DFT results

With GGA-PBEsol, we obtain for Sr2FeOsO6 (P4/mmm) (P4/mmm order with 33% unlike pairs) a spin polarisation near the Fermi level of -4.42 %.